r2SCAN+rVV10 run on bare Re(0001), etch step NF3(g) → F (on 1 Re) + NF2 (on 1 Re) (NF3 breaking its N-F bond), 1.05 nm² cell finished: F-N distance at the transition state (a bond that the reaction breaks) = 1.53 Å, lower bound on the transition state's imaginary frequency = 287 cm-1
r2SCAN+rVV10 run on bare anatase TiO2(101), etch step NF3(g) → F (on 1 Ti) + F (on 2 Ti) + NF (on 1 O), which frees NOF (NF3 breaking its N-F bond), 1.16 nm² cell finished: F-N distance at the transition state (a bond that the reaction breaks) = 1.90 Å, lower bound on the transition state's imaginary frequency = 250 cm-1
r2SCAN+rVV10 run on bare Rh(111), etch step NF3(g) → 2 F (each on 2 Rh) + F (on 3 Rh) + N (on 3 Rh) (NF3 breaking its N-F bond), 0.99 nm² cell (remark: r2SCAN+rVV10's magnetism here may be an artefact) finished: F-N distance at the transition state (a bond that the reaction breaks) = 1.57 Å, lower bound on the transition state's imaginary frequency = 225 cm-1
r2SCAN+rVV10 run on clean Cu(100), etch step NF3(g) → F (on 2 Cu) + NF2 (on 3 Cu) (NF3 breaking its N-F bond), periodic surface cell, 1.01 nm² in area finished: F-N distance at the transition state (a bond that the reaction breaks) = 1.57 Å, lower bound on the transition state's imaginary frequency = 449 cm-1